Computed values

Q: What does DFT-r2SCAN give for an O atom (neighbours Ga at 1.83 Å (which has 4 O), In at 2.11 Å (5 O), Zn at 2.18 Å (4 O), In at 2.33 Å (6 O); 1.65 Å from the defect) at an O vacancy (charge +2; the missing O was bonded to 1 In, 2 Ga and 1 Zn; nearest metals Zn at 2.2 Å, Ga at 2.3 Å, Ga at 2.4 Å, In at 2.5 Å and Zn at 3.4 Å) in non-crystalline In–Ga–Zn oxide with [In]:[Ga]:[Zn] = 3:1:2 (remark: not checked against measurements; a learned potential made the glass; without the cell's charged background, about 0.2 eV higher per unit of positive charge; with the core hole its sign may differ)?
A: The initial-state O 1s binding-energy shift (relative to its element's mean in the defect-free film) is 0.65 eV and the initial-state O 1s binding-energy shift (relative to the same atom without the defect) is 0.92 eV.

Task: estimate the DFT-r2SCAN result for an O atom (bonded to 2 In and 1 Ga; 3.98 Å from the defect) at interstitial H (charge +1; as a hydroxyl; nearest metals In at 2.5 Å, Zn at 2.5 Å, Zn at 2.5 Å, Ga at 2.8 Å and Zn at 3.1 Å) in InGaZnO4 with an amorphous structure (remark: not checked against measurements; a learned potential made the glass; without the cell's charged background, about 0.2 eV higher per unit of positive charge; with the core hole its sign may differ).
Answer: initial-state O 1s binding-energy shift (relative to its element's mean in the defect-free film) -0.35 eV and initial-state O 1s binding-energy shift (relative to the same atom without the defect) 0.12 eV

Task: estimate the DFT-r2SCAN result for an O atom (bonded to 1 In and 2 Ga; 2.00 Å from the defect) at interstitial H (charge +1; as a hydroxyl; nearest metals Zn at 2.3 Å, Ga at 2.5 Å, Ga at 2.6 Å, Zn at 2.7 Å and Ga at 3.1 Å) in non-crystalline In–Ga–Zn oxide with [In]:[Ga]:[Zn] = 1:3:6 (remark: not checked against measurements; a learned potential made the glass; without the cell's charged background, about 0.2 eV higher per unit of positive charge; with the core hole its sign may differ).
Answer: initial-state O 1s binding-energy shift (relative to its element's mean in the defect-free film) 0.51 eV and initial-state O 1s binding-energy shift (relative to the same atom without the defect) 0.19 eV

Task: estimate the DFT-r2SCAN result for an O atom (bonded to 4 In; 3.94 Å from the defect) at an O vacancy (charge +2; the missing O was bonded to 2 In and 2 Zn; nearest metals Zn at 2.3 Å, In at 2.4 Å, In at 2.4 Å, Zn at 2.7 Å and In at 3.8 Å) in amorphous In-Zn oxide (In:Zn = 5:1) (remark: not checked against measurements; a learned potential made the glass; without the cell's charged background, about 0.2 eV higher per unit of positive charge; with the core hole its sign may differ).
Answer: initial-state O 1s binding-energy shift (relative to its element's mean in the defect-free film) 0.39 eV and initial-state O 1s binding-energy shift (relative to the same atom without the defect) 0.31 eV

Q: What does DFT-r2SCAN give for an O atom (bonded to 2 In and 2 Zn; 3.81 Å from the defect) at an O vacancy (charge +2; the missing O was bonded to 2 In, 1 Ga and 1 Zn; nearest metals In at 2.4 Å, In at 2.5 Å, Ga at 2.6 Å, Zn at 2.9 Å and Zn at 3.0 Å) in non-crystalline In–Ga–Zn oxide with [In]:[Ga]:[Zn] = 3:2:1 (remark: not checked against measurements; a learned potential made the glass; without the cell's charged background, about 0.2 eV higher per unit of positive charge; with the core hole its sign may differ)?
A: The initial-state O 1s binding-energy shift (relative to its element's mean in the defect-free film) is -0.09 eV and the initial-state O 1s binding-energy shift (relative to the same atom without the defect) is 0.23 eV.

Task: estimate the DFT-r2SCAN result for an O atom (bonded to 2 Ga and 1 Zn; 3.42 Å from the defect) at an O vacancy (charge +2; the missing O was bonded to 2 Ga and 1 Zn; nearest metals Ga at 3.0 Å, Zn at 3.0 Å, Ga at 3.0 Å, Ga at 3.0 Å and Ga at 3.7 Å) in amorphous Ga-Zn mixed oxide with a molar Ga-to-Zn ratio of 1:1 (remark: not checked against measurements; a learned potential made the glass; includes a lasting rearrangement of the glass; without the cell's charged background, about 0.2 eV higher per unit of positive charge; with the core hole its sign may differ).
Answer: initial-state O 1s binding-energy shift (relative to its element's mean in the defect-free film) 0.58 eV and initial-state O 1s binding-energy shift (relative to the same atom without the defect) 0.36 eV

Task: estimate the DFT-r2SCAN result for an O atom (bonded to 3 Ga; 3.89 Å from the defect) at interstitial H (charge -1; as a hydroxyl; nearest metals Ga at 2.4 Å, Ga at 2.6 Å, Ga at 2.7 Å, Zn at 3.0 Å and Ga at 3.2 Å) in amorphous Ga-Zn mixed oxide with a molar Ga-to-Zn ratio of 5:1 (remark: not checked against measurements; a learned potential made the glass; metals trap two of the electrons; without the cell's charged background, about 0.2 eV higher per unit of positive charge; with the core hole its sign may differ).
Answer: initial-state O 1s binding-energy shift (relative to its element's mean in the defect-free film) 0.37 eV and initial-state O 1s binding-energy shift (relative to the same atom without the defect) -0.18 eV

Task: estimate the DFT-r2SCAN result for an O atom (neighbours Ga at 1.89 Å (which has 5 O), Ga at 1.91 Å (4 O), In at 2.20 Å (5 O); 2.2 Å from the defect) at an O vacancy holding one H (charge +1; as H on metal; the missing O was bonded to 3 Ga; nearest metals Ga at 1.9 Å, Ga at 2.1 Å, Ga at 2.4 Å, Ga at 3.4 Å and Ga at 3.6 Å) in amorphous In-Ga mixed oxide with a molar In-to-Ga ratio of 1:5 (remark: not checked against measurements; a learned potential made the glass; includes a lasting rearrangement of the glass; without the cell's charged background, about 0.2 eV higher per unit of positive charge; with the core hole its sign may differ).
Answer: initial-state O 1s binding-energy shift (relative to its element's mean in the defect-free film) 0.45 eV and initial-state O 1s binding-energy shift (relative to the same atom without the defect) 0.79 eV

Task: estimate the DFT-r2SCAN result for an O atom (bonded to 2 In and 1 Ga; 3.34 Å from the defect) at interstitial H (charge +1; as a hydroxyl; nearest metals Ga at 2.3 Å, In at 2.4 Å, Ga at 2.6 Å, In at 3.0 Å and In at 3.4 Å) in amorphous In-Ga mixed oxide with a molar In-to-Ga ratio of 2:1 (remark: not checked against measurements; a learned potential made the glass; without the cell's charged background, about 0.2 eV higher per unit of positive charge; with the core hole its sign may differ).
Answer: initial-state O 1s binding-energy shift (relative to its element's mean in the defect-free film) 0.07 eV and initial-state O 1s binding-energy shift (relative to the same atom without the defect) -0.06 eV

Q: What does DFT-r2SCAN give for an O atom (bonded to 2 In and 2 Zn; 2.46 Å from the defect) at interstitial H (charge -1; as H on metal; nearest metals In at 1.8 Å, In at 2.1 Å, In at 2.4 Å, Zn at 3.0 Å and Zn at 3.1 Å) in amorphous In-Zn oxide (In:Zn = 2:1) (remark: not checked against measurements; a learned potential made the glass; usually not the lowest form at this charge; without the cell's charged background, about 0.2 eV higher per unit of positive charge; with the core hole its sign may differ)?
A: The initial-state O 1s binding-energy shift (relative to its element's mean in the defect-free film) is -0.35 eV and the initial-state O 1s binding-energy shift (relative to the same atom without the defect) is -0.26 eV.

Q: What does DFT-r2SCAN give for an O atom (bonded to 1 In, 1 Ga and 1 Zn; 2.81 Å from the defect) at an O vacancy holding one H (charge +1; as H on metal; the missing O was bonded to 2 In and 2 Zn; nearest metals Zn at 1.9 Å, Zn at 2.0 Å, In at 2.2 Å, In at 2.4 Å and Ga at 3.3 Å) in non-crystalline In–Ga–Zn oxide with [In]:[Ga]:[Zn] = 5:1:3 (remark: not checked against measurements; a learned potential made the glass; without the cell's charged background, about 0.2 eV higher per unit of positive charge; with the core hole its sign may differ)?
A: The initial-state O 1s binding-energy shift (relative to its element's mean in the defect-free film) is 0.41 eV and the initial-state O 1s binding-energy shift (relative to the same atom without the defect) is -0.06 eV.

Q: What does DFT-r2SCAN give for an O atom (bonded to 2 In and 2 Zn; 2.74 Å from the defect) at an O vacancy holding one H (charge +1; as H on metal; the missing O was bonded to 1 In and 3 Zn; nearest metals In at 1.8 Å, Zn at 2.1 Å, Zn at 2.3 Å, Zn at 3.1 Å and Zn at 3.3 Å) in amorphous In-Zn oxide (In:Zn = 1:1) (remark: not checked against measurements; a learned potential made the glass; includes a lasting rearrangement of the glass; without the cell's charged background, about 0.2 eV higher per unit of positive charge; with the core hole its sign may differ)?
A: The initial-state O 1s binding-energy shift (relative to its element's mean in the defect-free film) is -0.08 eV and the initial-state O 1s binding-energy shift (relative to the same atom without the defect) is 0.18 eV.

Task: estimate the DFT-r2SCAN result for an O atom (bonded to 2 In and 1 Zn; 3.22 Å from the defect) at an O vacancy (charge +2; the missing O was bonded to 1 In, 1 Ga and 2 Zn; nearest metals Ga at 2.1 Å, Zn at 2.4 Å, In at 2.6 Å, Zn at 2.8 Å and In at 3.1 Å) in amorphous In-Ga-Zn oxide (In:Ga:Zn = 2:1:2) (remark: not checked against measurements; a learned potential made the glass; includes a lasting rearrangement of the glass; without the cell's charged background, about 0.2 eV higher per unit of positive charge; with the core hole its sign may differ).
Answer: initial-state O 1s binding-energy shift (relative to its element's mean in the defect-free film) -0.39 eV and initial-state O 1s binding-energy shift (relative to the same atom without the defect) 0.08 eV

Q: What does DFT-r2SCAN give for an O atom (bonded to 1 Ga and 3 Zn; 3.52 Å from the defect) at an O vacancy (charge 0; the missing O was bonded to 4 Zn; nearest metals Zn at 1.5 Å, Zn at 1.8 Å, Zn at 1.9 Å, Zn at 2.5 Å and Zn at 3.3 Å) in amorphous Ga-Zn oxide (Ga:Zn = 1:5) (remark: not checked against measurements; a learned potential made the glass; with the core hole its sign may differ)?
A: The initial-state O 1s binding-energy shift (relative to its element's mean in the defect-free film) is 0.28 eV and the initial-state O 1s binding-energy shift (relative to the same atom without the defect) is 0.00 eV.

Task: estimate the DFT-r2SCAN result for an O atom (bonded to 3 Ga; 2.34 Å from the defect) at interstitial H (charge +1; as a hydroxyl; nearest metals Zn at 2.4 Å, Zn at 2.5 Å, Ga at 2.6 Å, Zn at 2.7 Å and Ga at 3.0 Å) in amorphous Ga-Zn oxide (Ga:Zn = 2:1) (remark: not checked against measurements; a learned potential made the glass; includes a lasting rearrangement of the glass; without the cell's charged background, about 0.2 eV higher per unit of positive charge; with the core hole its sign may differ).
Answer: initial-state O 1s binding-energy shift (relative to its element's mean in the defect-free film) 0.15 eV and initial-state O 1s binding-energy shift (relative to the same atom without the defect) -0.30 eV

Task: estimate the DFT-r2SCAN result for an O atom (bonded to 2 In and 2 Zn; 3.68 Å from the defect) at interstitial H (charge +1; as a hydroxyl; nearest metals In at 2.6 Å, Ga at 2.6 Å, In at 2.7 Å, In at 3.1 Å and In at 3.2 Å) in amorphous In-Ga-Zn oxide (In:Ga:Zn = 2:1:3) (remark: not checked against measurements; a learned potential made the glass; includes a lasting rearrangement of the glass; without the cell's charged background, about 0.2 eV higher per unit of positive charge; with the core hole its sign may differ).
Answer: initial-state O 1s binding-energy shift (relative to its element's mean in the defect-free film) -0.35 eV and initial-state O 1s binding-energy shift (relative to the same atom without the defect) -0.05 eV

Task: estimate the DFT-r2SCAN result for an O atom (neighbours Zn at 2.05 Å (which has 4 O), In at 2.16 Å (5 O), In at 2.16 Å (5 O), In at 2.38 Å (6 O); 2.57 Å from the defect) at an O vacancy holding one H (charge -1; as H on metal; the missing O was bonded to 1 Ga and 2 Zn; nearest metals Zn at 1.6 Å, Ga at 1.6 Å, Zn at 2.6 Å, Zn at 2.7 Å and Zn at 3.4 Å) in non-crystalline In–Ga–Zn oxide with [In]:[Ga]:[Zn] = 2:1:1 (remark: not checked against measurements; a learned potential made the glass; it may ionize in a larger cell; metals trap two of the electrons, and in HSE06 such forms are almost never as stable as charge +1; without the cell's charged background, about 0.2 eV higher per unit of positive charge; with the core hole its sign may differ).
Answer: initial-state O 1s binding-energy shift (relative to its element's mean in the defect-free film) -0.22 eV and initial-state O 1s binding-energy shift (relative to the same atom without the defect) -0.35 eV

Task: estimate the DFT-r2SCAN result for an O atom (bonded to 2 In and 2 Zn; 3.07 Å from the defect) at interstitial H (charge +1; as a hydroxyl; nearest metals Ga at 2.6 Å, Zn at 2.6 Å, In at 2.7 Å, In at 2.7 Å and In at 2.7 Å) in non-crystalline In–Ga–Zn oxide with [In]:[Ga]:[Zn] = 2:3:1 (remark: not checked against measurements; a learned potential made the glass; the structure isn't a minimum in HSE06; includes a lasting rearrangement of the glass; without the cell's charged background, about 0.2 eV higher per unit of positive charge; with the core hole its sign may differ).
Answer: initial-state O 1s binding-energy shift (relative to its element's mean in the defect-free film) -0.37 eV and initial-state O 1s binding-energy shift (relative to the same atom without the defect) -0.08 eV

Q: What does DFT-r2SCAN give for an O atom (bonded to 4 In; 3.31 Å from the defect) at an O vacancy (charge 0; the missing O was bonded to 4 In; nearest metals In at 1.5 Å, In at 2.2 Å, In at 2.2 Å, In at 2.5 Å and In at 3.7 Å) in amorphous In-Ga mixed oxide with a molar In-to-Ga ratio of 3:1 (remark: not checked against measurements; a learned potential made the glass; with the core hole its sign may differ)?
A: The initial-state O 1s binding-energy shift (relative to its element's mean in the defect-free film) is 0.36 eV and the initial-state O 1s binding-energy shift (relative to the same atom without the defect) is 0.23 eV.

Task: estimate the DFT-r2SCAN result for an O vacancy (charge 0) in Ga2O3 with an amorphous structure (remark: not checked against measurements; a learned potential made the glass; with the core hole its sign may differ; some sites include a lasting rearrangement of the glass).
Answer: initial-state O 1s binding-energy shift (averaged over the O within 4 Å of the defect, relative to the same atoms without it, mean over 33 sites) 0.01 eV, initial-state O 1s binding-energy shift (averaged over the O within 4 Å of the defect, relative to the same atoms without it, lowest of 33 sites) -0.22 eV, initial-state O 1s binding-energy shift (averaged over the O within 4 Å of the defect, relative to the same atoms without it, highest of 33 sites) 0.15 eV and scatter (1σ) of the initial-state O 1s binding-energy shift (among 33 sites, each averaged over the O within 4 Å of the defect, relative to the same atoms without it) 0.09 eV

Task: estimate the DFT-r2SCAN result for an O atom (bonded to 1 In and 2 Ga; 2.95 Å from the defect) at an O vacancy holding two H (charge +2; as one H on metal and a hydroxyl; the missing O was bonded to 3 Ga; nearest metals Ga at 1.9 Å, Ga at 2.0 Å, Ga at 2.4 Å, In at 3.3 Å and Ga at 3.3 Å) in amorphous In-Ga oxide (In:Ga = 1:1) (remark: not checked against measurements; a learned potential made the glass; without the cell's charged background, about 0.2 eV higher per unit of positive charge; with the core hole its sign may differ).
Answer: initial-state O 1s binding-energy shift (relative to its element's mean in the defect-free film) -0.25 eV and initial-state O 1s binding-energy shift (relative to the same atom without the defect) 0.11 eV

Task: estimate the DFT-r2SCAN result for an O atom (bonded to 1 Ga and 2 Zn; to 2 Ga and 1 Zn without the defect; 3.57 Å from the defect) at an O vacancy with one H 2.1 Å away (charge -1; as H on metal; the missing O was bonded to 2 Ga and 1 Zn; the metals nearest to the vacant site are Ga at 1.4 Å, Ga at 1.4 Å, Zn at 2.1 Å, In at 3.1 Å and Zn at 3.1 Å) in non-crystalline In–Ga–Zn oxide with [In]:[Ga]:[Zn] = 1:1:2 (remark: not checked against measurements; a learned potential made the glass; metals trap two of the electrons, and in HSE06 such forms are almost never as stable as charge +1; without the cell's charged background, about 0.2 eV higher per unit of positive charge; with the core hole its sign may differ).
Answer: initial-state O 1s binding-energy shift (relative to its element's mean in the defect-free film) -0.55 eV and initial-state O 1s binding-energy shift (relative to the same atom without the defect) -0.32 eV

Task: estimate the DFT-r2SCAN result for an O atom (bonded to 1 In and 3 Zn; 3.94 Å from the defect) at interstitial H (charge -1; as a hydroxyl; nearest metals Zn at 2.5 Å, Zn at 2.6 Å, Zn at 2.7 Å, Zn at 2.7 Å and Zn at 2.8 Å) in amorphous In-Zn mixed oxide with a molar In-to-Zn ratio of 1:3 (remark: not checked against measurements; a learned potential made the glass; it may ionize in a larger cell; metals trap two of the electrons, and in HSE06 such forms are almost never as stable as charge +1; includes a lasting rearrangement of the glass; without the cell's charged background, about 0.2 eV higher per unit of positive charge; with the core hole its sign may differ).
Answer: initial-state O 1s binding-energy shift (relative to its element's mean in the defect-free film) 0.17 eV and initial-state O 1s binding-energy shift (relative to the same atom without the defect) -0.12 eV

Task: estimate the DFT-r2SCAN result for an O atom (bonded to 3 In; 3.56 Å from the defect) at an O vacancy (charge +2; the missing O was bonded to 1 In, 1 Ga and 2 Zn; nearest metals Ga at 2.5 Å, In at 2.6 Å, Zn at 2.6 Å, Zn at 3.4 Å and Ga at 3.5 Å) in amorphous In-Ga-Zn oxide (In:Ga:Zn = 1:2:1) (remark: not checked against measurements; a learned potential made the glass; without the cell's charged background, about 0.2 eV higher per unit of positive charge; with the core hole its sign may differ).
Answer: initial-state O 1s binding-energy shift (relative to its element's mean in the defect-free film) 0.12 eV and initial-state O 1s binding-energy shift (relative to the same atom without the defect) 0.26 eV